## Si3H8* on NbSi2(10-12) (Si-terminated) with 9.1 Cl per nm² pre-adsorbed, surface cell area 1.53 nm²
r2SCAN+rVV10//rev-vdW-DF2 results
remark: the layer has a lower arrangement that the search missed; the search may have missed a lower arrangement of the layer; may include a further rebuilding of the surface; a rough estimate, and no saddle
penetration barrier through the adlayer, relative to the gas-phase molecule: 1.51 eV